Relaxed structures from a DFT study of these cases:
- the reaction C2H5O* → C2H5* + O* at a full inhibitor layer of ethanol (bound by EtOH → C2H5O* + ½ H2; 6.7 per nm²) on bare TiN(100)
- the reaction C2H5O* → C2H4 + O* + H* at a full inhibitor layer of ethanol (bound by EtOH → C2H5O* + ½ H2; 6.7 per nm²) on bare TiN(100)
- the reaction C2H5O* → C2H4O + H* at a full inhibitor layer of ethanol (bound by EtOH → C2H5O* + ½ H2; 6.7 per nm²) on bare TiN(100)

They can include metastable forms and reference structures, such as a clean host or a free molecule. Learned potentials proposed many of the starting structures, and made any amorphous part.

A slab (C22H56N80O12Ti80), relaxed in r2SCAN+rVV10 with the first 80 atoms held:
250
Lattice="13.3585 0 0 0 13.3585 0 0 0 27.5" pbc="T T F"
N 0 0 6
N 6.679 0 6
Ti 4.676 0.668 6
Ti 11.355 0.668 6
N 2.672 1.336 6
N 9.351 1.336 6
Ti 0.668 2.004 6
Ti 7.347 2.004 6
N 5.343 2.672 6
N 12.023 2.672 6
Ti 3.34 3.34 6
Ti 10.019 3.34 6
N 1.336 4.008 6
N 8.015 4.008 6
Ti 6.011 4.676 6
Ti 12.691 4.676 6
N 4.008 5.343 6
N 10.687 5.343 6
Ti 2.004 6.011 6
Ti 8.683 6.011 6
N 0 6.679 6
N 6.679 6.679 6
Ti 4.676 7.347 6
Ti 11.355 7.347 6
N 2.672 8.015 6
N 9.351 8.015 6
Ti 0.668 8.683 6
Ti 7.347 8.683 6
N 5.343 9.351 6
N 12.023 9.351 6
Ti 3.34 10.019 6
Ti 10.019 10.019 6
N 1.336 10.687 6
N 8.015 10.687 6
Ti 6.011 11.355 6
Ti 12.691 11.355 6
N 4.008 12.023 6
N 10.687 12.023 6
Ti 2.004 12.691 6
Ti 8.683 12.691 6
Ti 0 0 8.112
Ti 6.679 0 8.112
N 4.676 0.668 8.112
N 11.355 0.668 8.112
Ti 2.672 1.336 8.112
Ti 9.351 1.336 8.112
N 0.668 2.004 8.112
N 7.347 2.004 8.112
Ti 5.343 2.672 8.112
Ti 12.023 2.672 8.112
N 3.34 3.34 8.112
N 10.019 3.34 8.112
Ti 1.336 4.008 8.112
Ti 8.015 4.008 8.112
N 6.011 4.676 8.112
N 12.691 4.676 8.112
Ti 4.008 5.343 8.112
Ti 10.687 5.343 8.112
N 2.004 6.011 8.112
N 8.683 6.011 8.112
Ti 0 6.679 8.112
Ti 6.679 6.679 8.112
N 4.676 7.347 8.112
N 11.355 7.347 8.112
Ti 2.672 8.015 8.112
Ti 9.351 8.015 8.112
N 0.668 8.683 8.112
N 7.347 8.683 8.112
Ti 5.343 9.351 8.112
Ti 12.023 9.351 8.112
N 3.34 10.019 8.112
N 10.019 10.019 8.112
Ti 1.336 10.687 8.112
Ti 8.015 10.687 8.112
N 6.011 11.355 8.112
N 12.691 11.355 8.112
Ti 4.008 12.023 8.112
Ti 10.687 12.023 8.112
N 2.004 12.691 8.112
N 8.683 12.691 8.112
Ti 4.672 0.641 10.216
Ti 11.351 0.683 10.224
N 9.347 1.334 10.242
Ti 0.669 2.006 10.215
Ti 7.349 2.006 10.228
N 5.348 2.673 10.243
Ti 3.346 3.331 10.22
Ti 10.025 3.368 10.214
N 1.334 4.021 10.233
Ti 12.649 4.645 10.206
Ti 6.019 4.711 10.223
Ti 2.045 6.039 10.21
Ti 8.676 5.975 10.221
N 0.004 6.666 10.235
Ti 4.672 7.316 10.22
Ti 11.356 7.374 10.225
N 2.675 8.017 10.249
N 9.349 8.013 10.246
Ti 0.654 8.688 10.223
Ti 7.35 8.687 10.225
N 5.347 9.35 10.241
N 12.022 9.352 10.223
Ti 3.341 10.005 10.217
Ti 10.037 10.038 10.239
N 1.331 10.698 10.237
Ti 12.651 11.315 10.191
Ti 6.019 11.388 10.221
Ti 8.671 12.646 10.211
Ti 2.042 12.717 10.215
N 0.001 13.344 10.237
N 6.684 0.005 10.264
N 2.677 1.343 10.254
N 12.019 2.669 10.255
N 8.013 4.002 10.261
N 4.011 5.336 10.264
N 10.684 5.353 10.26
N 6.683 6.686 10.261
N 8.011 10.678 10.264
N 4.013 12.016 10.262
N 10.684 12.027 10.278
Ti 0.019 0.093 12.195
Ti 9.354 1.363 12.209
Ti 5.348 2.668 12.212
Ti 1.332 3.983 12.209
Ti 0.013 6.68 12.201
Ti 9.343 8.015 12.218
Ti 5.329 9.352 12.209
Ti 1.412 10.634 12.202
N 4.673 0.684 12.315
N 11.362 0.688 12.284
N 0.67 2.013 12.301
N 7.346 2.005 12.305
N 3.341 3.331 12.309
N 10.02 3.324 12.309
N 6.016 4.664 12.307
N 12.703 4.677 12.302
N 1.991 6.01 12.317
N 8.679 6.02 12.305
N 11.358 7.336 12.3
N 4.674 7.356 12.309
N 0.68 8.669 12.29
N 7.344 8.679 12.302
N 3.343 10.003 12.311
N 10.005 10.005 12.328
N 6.004 11.341 12.302
N 1.993 12.695 12.305
N 8.674 12.692 12.319
Ti 3.985 5.346 12.549
Ti 10.71 5.339 12.542
N 12.736 11.359 12.481
Ti 4.004 12.045 12.537
Ti 10.576 12.032 12.506
Ti 2.686 1.35 12.563
Ti 12.019 2.681 12.593
Ti 8.006 4.011 12.576
Ti 6.687 6.681 12.576
Ti 2.674 8.007 12.578
Ti 7.982 10.646 12.647
Ti 6.697 13.348 12.567
Ti 12.025 9.263 12.799
H 12.645 11.394 13.51
O 3.961 11.879 14.349
O 10.703 12.241 14.329
O 6.654 0.103 14.378
O 2.526 1.316 14.38
O 12.092 2.663 14.389
O 8.044 3.904 14.377
O 3.985 5.2 14.359
O 10.717 5.496 14.355
O 6.654 6.803 14.376
O 2.524 8.017 14.386
O 12.115 9.278 14.443
O 7.96 10.619 14.418
H 10.552 0.898 14.684
H 10.327 7.474 14.73
H 0.621 7.378 14.834
H 4.279 9.916 14.839
H 4.332 3.268 14.935
H 0.013 4.942 14.916
H 0.638 0.82 15.007
H 1.182 3.586 15.048
H 6.212 1.958 15.118
H 6.254 8.658 15.123
H 1.866 12.886 15.113
H 9.14 13.276 15.142
C 10.239 13.298 15.129
H 4.899 0.762 15.192
H 5.653 4.429 15.243
C 10.184 6.485 15.2
C 4.489 10.925 15.23
C 1.694 0.603 15.257
C 5.98 0.9 15.319
H 8.478 2.112 15.254
H 9.783 3.313 15.25
C 4.563 4.296 15.263
H 1.966 6.296 15.311
H 9.105 6.307 15.31
C 1.645 7.341 15.252
H 4.934 7.471 15.251
C 6.021 7.604 15.34
H 5.576 11.062 15.27
C 8.704 3.181 15.381
C 0.318 4.082 15.512
C 12.51 3.125 15.64
H 10.228 10.058 15.721
C 8.152 10.659 15.803
H 9.074 8.739 15.953
H 11.67 3.637 16.123
H 8.318 11.7 16.1
C 9.301 9.771 16.22
H 12.776 2.262 16.264
H 7.224 10.332 16.294
H 11.956 6.71 16.395
H 0.63 4.445 16.495
C 10.895 6.495 16.538
C 10.801 13.214 16.535
H 11.892 13.244 16.507
C 1.627 7.985 16.622
H 1.229 8.999 16.561
H 2.797 10.881 16.565
C 3.874 11.047 16.609
C 6.403 0.545 16.732
C 1.975 0.986 16.696
H 2.946 4.276 16.692
C 4.013 4.499 16.662
C 6.493 7.251 16.737
C 8.268 3.641 16.759
H 7.471 0.722 16.88
H 3.021 0.785 16.935
H 1.785 2.047 16.864
H 7.199 3.473 16.906
H 8.468 4.705 16.887
H 6.325 6.192 16.939
H 7.558 7.455 16.859
H 6.199 12.852 16.938
H 4.158 5.531 16.986
H 10.791 5.531 17.041
H 2.636 8.02 17.038
H 4.056 12.038 17.028
H 10.499 12.286 17.023
H 10.448 0.7 17.133
H 10.479 7.269 17.186
H 0.992 7.409 17.299
H 9.44 9.82 17.303
H 4.306 10.302 17.283
H 1.348 0.405 17.377
H 4.52 3.838 17.37
H 5.853 1.152 17.456
H 8.81 3.088 17.531
H 5.944 7.837 17.48

A slab (C24H60N80O12Ti80), relaxed in r2SCAN+rVV10 with the first 80 atoms held:
256
Lattice="13.3585 0 0 0 13.3585 0 0 0 27.5" pbc="T T F"
N 0 0 6
N 6.679 0 6
Ti 4.676 0.668 6
Ti 11.355 0.668 6
N 2.672 1.336 6
N 9.351 1.336 6
Ti 0.668 2.004 6
Ti 7.347 2.004 6
N 5.343 2.672 6
N 12.023 2.672 6
Ti 3.34 3.34 6
Ti 10.019 3.34 6
N 1.336 4.008 6
N 8.015 4.008 6
Ti 6.011 4.676 6
Ti 12.691 4.676 6
N 4.008 5.343 6
N 10.687 5.343 6
Ti 2.004 6.011 6
Ti 8.683 6.011 6
N 0 6.679 6
N 6.679 6.679 6
Ti 4.676 7.347 6
Ti 11.355 7.347 6
N 2.672 8.015 6
N 9.351 8.015 6
Ti 0.668 8.683 6
Ti 7.347 8.683 6
N 5.343 9.351 6
N 12.023 9.351 6
Ti 3.34 10.019 6
Ti 10.019 10.019 6
N 1.336 10.687 6
N 8.015 10.687 6
Ti 6.011 11.355 6
Ti 12.691 11.355 6
N 4.008 12.023 6
N 10.687 12.023 6
Ti 2.004 12.691 6
Ti 8.683 12.691 6
Ti 0 0 8.112
Ti 6.679 0 8.112
N 4.676 0.668 8.112
N 11.355 0.668 8.112
Ti 2.672 1.336 8.112
Ti 9.351 1.336 8.112
N 0.668 2.004 8.112
N 7.347 2.004 8.112
Ti 5.343 2.672 8.112
Ti 12.023 2.672 8.112
N 3.34 3.34 8.112
N 10.019 3.34 8.112
Ti 1.336 4.008 8.112
Ti 8.015 4.008 8.112
N 6.011 4.676 8.112
N 12.691 4.676 8.112
Ti 4.008 5.343 8.112
Ti 10.687 5.343 8.112
N 2.004 6.011 8.112
N 8.683 6.011 8.112
Ti 0 6.679 8.112
Ti 6.679 6.679 8.112
N 4.676 7.347 8.112
N 11.355 7.347 8.112
Ti 2.672 8.015 8.112
Ti 9.351 8.015 8.112
N 0.668 8.683 8.112
N 7.347 8.683 8.112
Ti 5.343 9.351 8.112
Ti 12.023 9.351 8.112
N 3.34 10.019 8.112
N 10.019 10.019 8.112
Ti 1.336 10.687 8.112
Ti 8.015 10.687 8.112
N 6.011 11.355 8.112
N 12.691 11.355 8.112
Ti 4.008 12.023 8.112
Ti 10.687 12.023 8.112
N 2.004 12.691 8.112
N 8.683 12.691 8.112
Ti 4.669 0.641 10.22
Ti 11.35 0.681 10.217
N 9.347 1.335 10.241
Ti 0.665 2.007 10.216
Ti 7.348 2.005 10.228
N 5.345 2.673 10.245
Ti 3.34 3.331 10.225
Ti 10.026 3.367 10.222
N 1.332 4.019 10.237
Ti 12.653 4.646 10.215
Ti 6.016 4.714 10.224
Ti 2.045 6.035 10.218
Ti 8.674 5.975 10.223
N 0.004 6.667 10.236
Ti 4.67 7.318 10.223
Ti 11.352 7.359 10.221
N 9.349 8.013 10.244
Ti 0.669 8.68 10.216
Ti 7.349 8.683 10.23
N 5.348 9.351 10.244
Ti 3.345 10.007 10.219
Ti 10.025 10.044 10.221
N 1.334 10.697 10.232
Ti 12.652 11.324 10.21
Ti 6.021 11.391 10.22
Ti 2.043 12.717 10.209
Ti 8.673 12.654 10.221
N 0.002 13.347 10.232
N 6.681 0.007 10.263
N 2.673 1.342 10.258
N 12.018 2.667 10.256
N 8.011 4.002 10.264
N 4.01 5.336 10.27
N 10.684 5.351 10.265
N 6.683 6.686 10.264
N 2.676 8.019 10.256
N 12.02 9.344 10.256
N 8.013 10.68 10.263
N 4.012 12.015 10.263
N 10.683 12.029 10.264
Ti 13.354 0.014 12.199
Ti 9.353 1.338 12.211
Ti 5.338 2.667 12.211
Ti 1.331 3.99 12.213
Ti 0.001 6.699 12.204
Ti 9.357 8.017 12.215
Ti 5.344 9.351 12.213
Ti 1.338 10.671 12.201
N 4.666 0.683 12.313
N 11.362 0.677 12.287
N 0.661 2.002 12.292
N 7.346 2.004 12.302
N 3.331 3.323 12.321
N 10.024 3.325 12.309
N 6.012 4.667 12.315
N 12.702 4.673 12.309
N 1.99 6.008 12.327
N 8.68 6.021 12.305
N 4.676 7.364 12.309
N 11.365 7.358 12.308
N 0.671 8.682 12.295
N 7.349 8.685 12.305
N 3.336 10.009 12.304
N 10.029 10.005 12.315
N 6.017 11.344 12.309
N 12.707 11.356 12.312
N 1.987 12.684 12.302
N 8.677 12.704 12.303
Ti 10.708 5.331 12.533
Ti 3.989 12.028 12.533
Ti 10.707 12.015 12.521
Ti 6.69 0.003 12.573
Ti 2.662 1.338 12.555
Ti 12.025 2.66 12.6
Ti 8.004 4.007 12.571
Ti 3.994 5.344 12.571
Ti 6.695 6.686 12.582
Ti 2.674 8.027 12.569
Ti 12.03 9.346 12.572
Ti 8.007 10.689 12.579
O 3.98 11.863 14.348
O 10.7 12.227 14.339
O 6.622 0.131 14.376
O 2.461 1.236 14.372
O 12.066 2.637 14.398
O 8.034 3.903 14.371
O 4.033 5.24 14.371
O 10.71 5.511 14.355
O 6.688 6.834 14.391
O 2.553 8.006 14.389
O 12.197 9.416 14.39
O 8.073 10.605 14.378
H 10.237 0.844 14.637
H 10.314 7.494 14.698
H 4.326 9.895 14.79
H 0.545 0.722 14.896
H 13.3 4.947 14.936
H 1.127 3.603 15.042
H 5.648 4.171 15.029
H 1.896 6.19 15.039
H 6.346 8.743 15.038
H 0.73 9.918 15.012
H 12.879 11.234 15.029
H 1.765 12.779 14.992
H 6.078 1.952 15.139
C 10.108 13.22 15.129
C 1.591 0.489 15.179
H 4.836 0.681 15.201
H 9.052 6.341 15.212
C 10.137 6.505 15.161
H 0.713 7.52 15.152
C 13.033 10.166 15.235
C 4.524 10.897 15.207
H 9.03 13.022 15.209
C 5.908 0.877 15.327
H 8.403 2.112 15.278
H 9.731 3.289 15.307
C 1.778 7.251 15.284
H 5.021 7.591 15.293
C 6.113 7.706 15.328
H 8.636 8.888 15.324
H 9.856 10.171 15.27
H 5.612 11.043 15.257
C 8.645 3.179 15.403
C 4.743 4.651 15.428
C 8.787 9.974 15.408
C 0.264 4.085 15.521
H 3.501 2.883 15.555
C 12.47 3.113 15.647
H 11.62 3.614 16.126
H 5.085 5.447 16.093
C 3.884 3.674 16.201
H 12.748 2.258 16.276
H 11.837 0.122 16.381
H 0.589 4.436 16.504
C 10.762 6.518 16.542
H 11.841 6.672 16.464
H 2.813 10.838 16.512
C 10.767 13.292 16.492
C 1.804 0.794 16.649
C 3.894 10.976 16.583
C 6.357 0.521 16.731
H 3.038 4.193 16.658
C 2.204 7.496 16.717
C 6.638 7.45 16.732
C 12.735 9.875 16.692
C 8.17 3.663 16.759
H 7.71 7.643 16.794
C 8.315 10.46 16.765
H 2.835 0.572 16.928
H 7.412 0.762 16.881
H 1.61 1.845 16.868
H 7.098 3.496 16.88
H 8.364 4.731 16.869
H 3.245 7.192 16.855
H 12.906 8.823 16.925
H 11.692 10.112 16.912
H 7.255 10.245 16.909
H 8.458 11.537 16.855
H 6.226 12.812 16.907
H 4.471 3.215 17.002
H 6.469 6.417 17.035
H 2.114 8.551 16.979
H 4.089 11.945 17.045
H 10.639 12.353 17.034
H 10.333 0.741 17.088
H 10.582 5.575 17.061
H 10.344 7.33 17.143
H 4.297 10.194 17.232
H 1.139 0.179 17.262
H 0.014 10.483 17.339
H 1.582 6.915 17.403
H 6.132 8.105 17.445
H 5.771 1.071 17.472
H 8.692 3.129 17.558
H 8.876 9.965 17.563

A slab (C22H56N80O11Ti80), relaxed in r2SCAN+rVV10 with the first 80 atoms held:
249
Lattice="13.3585 0 0 0 13.3585 0 0 0 27.5" pbc="T T F"
N 0 0 6
N 6.679 0 6
Ti 4.676 0.668 6
Ti 11.355 0.668 6
N 2.672 1.336 6
N 9.351 1.336 6
Ti 0.668 2.004 6
Ti 7.347 2.004 6
N 5.343 2.672 6
N 12.023 2.672 6
Ti 3.34 3.34 6
Ti 10.019 3.34 6
N 1.336 4.008 6
N 8.015 4.008 6
Ti 6.011 4.676 6
Ti 12.691 4.676 6
N 4.008 5.343 6
N 10.687 5.343 6
Ti 2.004 6.011 6
Ti 8.683 6.011 6
N 0 6.679 6
N 6.679 6.679 6
Ti 4.676 7.347 6
Ti 11.355 7.347 6
N 2.672 8.015 6
N 9.351 8.015 6
Ti 0.668 8.683 6
Ti 7.347 8.683 6
N 5.343 9.351 6
N 12.023 9.351 6
Ti 3.34 10.019 6
Ti 10.019 10.019 6
N 1.336 10.687 6
N 8.015 10.687 6
Ti 6.011 11.355 6
Ti 12.691 11.355 6
N 4.008 12.023 6
N 10.687 12.023 6
Ti 2.004 12.691 6
Ti 8.683 12.691 6
Ti 0 0 8.112
Ti 6.679 0 8.112
N 4.676 0.668 8.112
N 11.355 0.668 8.112
Ti 2.672 1.336 8.112
Ti 9.351 1.336 8.112
N 0.668 2.004 8.112
N 7.347 2.004 8.112
Ti 5.343 2.672 8.112
Ti 12.023 2.672 8.112
N 3.34 3.34 8.112
N 10.019 3.34 8.112
Ti 1.336 4.008 8.112
Ti 8.015 4.008 8.112
N 6.011 4.676 8.112
N 12.691 4.676 8.112
Ti 4.008 5.343 8.112
Ti 10.687 5.343 8.112
N 2.004 6.011 8.112
N 8.683 6.011 8.112
Ti 0 6.679 8.112
Ti 6.679 6.679 8.112
N 4.676 7.347 8.112
N 11.355 7.347 8.112
Ti 2.672 8.015 8.112
Ti 9.351 8.015 8.112
N 0.668 8.683 8.112
N 7.347 8.683 8.112
Ti 5.343 9.351 8.112
Ti 12.023 9.351 8.112
N 3.34 10.019 8.112
N 10.019 10.019 8.112
Ti 1.336 10.687 8.112
Ti 8.015 10.687 8.112
N 6.011 11.355 8.112
N 12.691 11.355 8.112
Ti 4.008 12.023 8.112
Ti 10.687 12.023 8.112
N 2.004 12.691 8.112
N 8.683 12.691 8.112
N 6.685 0.007 10.242
Ti 4.638 0.644 10.204
Ti 11.353 0.689 10.218
N 9.347 1.334 10.24
Ti 0.668 2.005 10.218
Ti 7.361 2.039 10.221
N 5.346 2.672 10.235
Ti 3.338 3.316 10.225
Ti 10.027 3.365 10.225
N 1.331 4.02 10.233
Ti 12.649 4.646 10.212
Ti 6.028 4.711 10.222
Ti 2.027 6.045 10.226
Ti 8.675 5.973 10.228
N -0.001 6.67 10.233
Ti 4.672 7.334 10.241
Ti 11.354 7.363 10.225
N 9.349 8.011 10.246
Ti 0.673 8.684 10.22
Ti 7.352 8.685 10.232
N 5.346 9.347 10.232
Ti 3.343 10.01 10.225
Ti 10.023 10.039 10.224
N 1.332 10.698 10.237
Ti 12.647 11.324 10.215
Ti 6.006 11.356 10.223
Ti 8.705 12.638 10.209
Ti 2.045 12.712 10.215
N 0.003 13.346 10.237
N 2.666 1.338 10.257
N 12.019 2.667 10.258
N 8.016 4.006 10.268
N 4.01 5.333 10.256
N 10.683 5.353 10.267
N 6.682 6.688 10.267
N 2.676 8.019 10.261
N 12.022 9.345 10.261
N 8.013 10.68 10.263
N 4.011 12.013 10.262
N 10.69 12.029 10.265
Ti 13.356 0.017 12.206
Ti 9.349 1.339 12.214
Ti 5.354 2.656 12.203
Ti 1.318 3.992 12.206
Ti 0.006 6.697 12.206
Ti 9.353 8.019 12.219
Ti 5.342 9.35 12.215
Ti 1.344 10.675 12.209
Ti 6.677 13.345 12.208
N 4.687 0.675 12.326
N 11.363 0.681 12.289
N 0.661 2.002 12.298
N 7.341 1.98 12.344
N 3.332 3.32 12.311
N 10.021 3.327 12.317
N 6.008 4.669 12.325
N 12.698 4.674 12.312
Ti 3.998 5.359 12.313
N 1.987 6.007 12.339
N 8.678 6.023 12.313
N 4.671 7.351 12.338
N 11.364 7.361 12.31
N 0.676 8.683 12.309
N 7.351 8.689 12.315
N 3.338 10.015 12.321
N 10.021 10.008 12.326
N 6.019 11.356 12.322
N 12.707 11.357 12.317
N 1.993 12.689 12.329
N 8.669 12.706 12.311
Ti 2.674 1.343 12.542
Ti 10.705 5.331 12.533
Ti 10.701 12.021 12.508
Ti 12.023 2.661 12.605
Ti 7.995 4.007 12.564
Ti 6.691 6.683 12.579
Ti 2.67 8.015 12.587
Ti 12.03 9.35 12.577
Ti 8.008 10.695 12.592
Ti 4.001 12.033 12.567
H 3.525 3.854 14.338
O 10.699 12.244 14.339
O 2.543 1.387 14.392
O 12.071 2.649 14.407
O 7.984 3.912 14.382
O 10.695 5.519 14.36
O 6.662 6.842 14.396
O 2.599 7.996 14.416
O 12.19 9.429 14.398
O 8.047 10.656 14.406
O 4.044 11.912 14.384
O 3.748 4.791 14.47
H 10.212 0.862 14.601
H 10.239 7.501 14.648
H 0.628 0.864 14.922
H 13.345 4.962 14.907
H 6.504 8.791 15.003
H 0.711 9.952 15.041
H 4.054 9.96 15.005
H 12.861 11.265 14.998
H 1.85 12.927 15.03
H 1.125 3.588 15.086
C 10.106 6.519 15.144
C 10.106 13.243 15.11
C 1.674 0.638 15.207
H 8.216 2.071 15.24
H 9.652 3.118 15.244
H 9.027 6.325 15.222
H 0.747 7.58 15.198
H 5.054 7.805 15.222
C 13.009 10.203 15.236
H 5.599 10.838 15.16
H 9.03 13.033 15.214
H 5.631 4.763 15.344
H 1.949 6.278 15.306
C 6.152 7.79 15.295
H 9.84 10.29 15.313
C 4.509 10.926 15.271
C 8.561 3.111 15.371
C 1.813 7.363 15.389
H 8.667 8.966 15.375
C 8.778 10.058 15.447
C 0.266 4.109 15.527
C 12.444 3.167 15.65
C 4.589 4.917 15.639
H 4.47 5.95 15.957
H 11.59 3.704 16.079
H 11.841 0.182 16.34
H 12.688 2.332 16.32
H 4.212 2.921 16.368
H 11.833 6.78 16.397
H 0.569 4.482 16.51
C 10.761 6.602 16.509
C 10.773 13.353 16.468
C 1.882 0.953 16.675
C 4.142 3.957 16.713
C 6.588 7.488 16.719
C 12.68 9.956 16.695
C 4.159 11.275 16.704
C 8.182 3.602 16.756
H 7.671 7.575 16.823
C 2.196 7.84 16.778
C 8.277 10.537 16.796
H 3.078 11.386 16.818
H 1.697 2.008 16.883
H 7.104 3.525 16.911
H 8.472 4.646 16.881
H 2.061 8.919 16.868
H 11.634 10.201 16.885
H 7.221 10.293 16.929
H 8.388 11.619 16.887
H 2.907 0.717 16.966
H 10.342 0.818 17.044
H 3.108 4.15 17.005
H 6.31 6.473 17.006
H 3.245 7.612 16.985
H 12.842 8.911 16.964
H 4.635 12.212 17.002
H 10.651 12.429 17.035
H 10.618 5.674 17.068
H 10.337 7.426 17.088
H 1.203 0.355 17.289
H 13.305 10.582 17.337
H 6.121 8.186 17.417
H 4.496 10.484 17.38
H 8.682 3.006 17.524
H 1.581 7.349 17.536
H 4.774 4.063 17.597
H 8.843 10.063 17.603
